First-principles data

Li3AsSe4 (P-43m); BEEF-vdW; longitudinal speed of sound in a polycrystal: 3.620 km/s; transverse speed of sound in a polycrystal: 2.015 km/s; elastic Debye temperature: 229.8 K
intermetallic TiFeNi2 (I4/mmm), using the TiFePt2 cell parameters; r²SCAN (remark: doubtful); longitudinal speed of sound in a polycrystal: 4.412 km/s; transverse speed of sound in a polycrystal: 2.662 km/s; elastic Debye temperature: 359.8 K
calcium aluminum tin oxide (Ca6AlSnO2) (Fm-3m); PET-OMat-S (machine-learned potential); longitudinal speed of sound in a polycrystal: 5.762 km/s; transverse speed of sound in a polycrystal: 3.515 km/s; elastic Debye temperature: 407.8 K
CdFe2O4 (Imma); r²SCAN; longitudinal speed of sound in a polycrystal: 6.594 km/s; transverse speed of sound in a polycrystal: 3.228 km/s; elastic Debye temperature: 476.9 K
Pb3GeO (Pm-3m); GGA-PBEsol; longitudinal speed of sound in a polycrystal: 3.037 km/s; transverse speed of sound in a polycrystal: 1.446 km/s; elastic Debye temperature: 167.9 K
intermetallic Fe3CuPtNi7 (Pmmm); GGA-PBEsol; longitudinal speed of sound in a polycrystal: 5.859 km/s; transverse speed of sound in a polycrystal: 3.116 km/s; elastic Debye temperature: 463.9 K
fcc Cu; MACE-MPA-0 (machine-learned potential); longitudinal speed of sound in a polycrystal: 4.681 km/s; transverse speed of sound in a polycrystal: 2.286 km/s; elastic Debye temperature: 333.5 K [experiment: longitudinal speed of sound 4800 m/s (298 K, approximate typical value), transverse speed of sound 2.27 km/s (298 K), Debye temperature 343 K (low-temperature value)]
TiFeGa (I4mm); r²SCAN (remark: doubtful); longitudinal speed of sound in a polycrystal: 5.630 km/s; transverse speed of sound in a polycrystal: 3.176 km/s; elastic Debye temperature: 436.9 K
lutetium vanadium copper oxide (LuV4Cu3O12) (Im-3); PET-OMat-S (machine-learned potential); longitudinal speed of sound in a polycrystal: 7.210 km/s; transverse speed of sound in a polycrystal: 3.753 km/s; elastic Debye temperature: 578.7 K
barium tin sulfide (BaSnS3) (Pm-3m), under 12 GPa; SevenNet-0 (machine-learned potential); longitudinal speed of sound in a polycrystal: 5.834 km/s; transverse speed of sound in a polycrystal: 2.962 km/s; elastic Debye temperature: 349.2 K
LiHfIrSn (F-43m); PET-OMat-S (machine-learned potential); longitudinal speed of sound in a polycrystal: 4.449 km/s; transverse speed of sound in a polycrystal: 2.450 km/s; elastic Debye temperature: 317.2 K
BaEuAg2Cu2Ge4 (C222); r²SCAN; longitudinal speed of sound in a polycrystal: 4.105 km/s; transverse speed of sound in a polycrystal: 2.282 km/s; elastic Debye temperature: 276.8 K
intermetallic CrRu3 (Pm-3m), using the CrCo3 cell parameters; MACE-MPA-0 (machine-learned potential); longitudinal speed of sound in a polycrystal: 9.183 km/s; transverse speed of sound in a polycrystal: 4.374 km/s; elastic Debye temperature: 659.6 K
intermetallic Rh7Co (Fm-3m); PET-OMat-S (machine-learned potential) (remark: not the ground state); longitudinal speed of sound in a polycrystal: 5.859 km/s; transverse speed of sound in a polycrystal: 3.393 km/s; elastic Debye temperature: 468.1 K
intermetallic Mn2Ir4GaAl (P4/mmm); DFT-LDA; longitudinal speed of sound in a polycrystal: 5.184 km/s; transverse speed of sound in a polycrystal: 2.620 km/s; elastic Debye temperature: 370.1 K
tantalum manganese aluminum boride (TaMn2AlB4) (Pmmm); r²SCAN; longitudinal speed of sound in a polycrystal: 7.101 km/s; transverse speed of sound in a polycrystal: 4.241 km/s; elastic Debye temperature: 657.5 K
InAl3P2Sb2 (Cmm2); r²SCAN; longitudinal speed of sound in a polycrystal: 5.335 km/s; transverse speed of sound in a polycrystal: 3.008 km/s; elastic Debye temperature: 336.7 K
L12 AuCu3 (Pm-3m); SevenNet-l3i5 (machine-learned potential); longitudinal speed of sound in a polycrystal: 4.045 km/s; transverse speed of sound in a polycrystal: 1.747 km/s; elastic Debye temperature: 247.2 K [experiment: Debye temperature 284 K]
Hg4P6N12O (I-43m); PET-OMat-S (machine-learned potential); longitudinal speed of sound in a polycrystal: 6.027 km/s; transverse speed of sound in a polycrystal: 3.124 km/s; elastic Debye temperature: 439.7 K
manganese boride (Mn23B6) (Fm-3m), under 1.5 GPa; SevenNet-l3i5 (machine-learned potential); longitudinal speed of sound in a polycrystal: 7.356 km/s; transverse speed of sound in a polycrystal: 3.825 km/s; elastic Debye temperature: 593.6 K
intermetallic TiIrCoAl (F-43m); MACE-MPA-0 (machine-learned potential); longitudinal speed of sound in a polycrystal: 5.547 km/s; transverse speed of sound in a polycrystal: 2.641 km/s; elastic Debye temperature: 369.9 K
InMnGaF6 (P312); DFT-LDA; longitudinal speed of sound in a polycrystal: 3.779 km/s; transverse speed of sound in a polycrystal: 1.670 km/s; elastic Debye temperature: 226.0 K
intermetallic PtCo4Ni3 (Pmm2); GGA-PBEsol; longitudinal speed of sound in a polycrystal: 5.871 km/s; transverse speed of sound in a polycrystal: 3.173 km/s; elastic Debye temperature: 472.7 K
SrCu3Ge4O12 (Im-3), using the SrCu3Sn4O12 cell parameters; GGA-PBEsol (remark: doubtful: two programs disagree under PBEsol); longitudinal speed of sound in a polycrystal: 5.406 km/s; transverse speed of sound in a polycrystal: 2.976 km/s; elastic Debye temperature: 438.2 K